Computed values

When tetragonal CoPd₃ in #139 is calculated with DFT (r2SCAN), the site-resolved magnetic moment (Co) is 2.34 μ_B. Experimentally, CoPd3 (phase not stated) has an ordered moment of 1.92 μB (for Co, neutron diffraction).
When orthorhombic Na₂NiCrF₇ in #74 is calculated with r2SCAN+U, the site-resolved magnetic moment (Ni) is -1.74 μ_B and the site-resolved magnetic moment (Cr) is 2.40 μ_B.
We ran DFT (r2SCAN) on monoclinic Zr₂Cr₄Co₃C₃ in #15 and found that its site-resolved magnetic moment (Zr) is -0.12 μ_B.
We ran r2SCAN+U on trigonal RhNpRuO₆ in #163 and found that its site-resolved magnetic moment (Rh) is -0.03 μ_B, its site-resolved magnetic moment (Np) is 1.22 μ_B, its site-resolved magnetic moment (Ru) is -0.71 μ_B and its site-resolved magnetic moment (O) is -0.08 μ_B.